With r2SCAN+rVV10 with HSE06 band edges, we obtain for Pt (111) on Li2SiO3 (100) (lithium metasilicate type) a Schottky barrier height for electrons of 4.50 eV. With r2SCAN with HSE06 band edges, we obtain for a film of Hf3Si2 on Si (111), with B segregation (remark: this method failed its lab check) a Schottky barrier height for electrons of 0.40 eV and a Schottky barrier height for holes of 0.72 eV.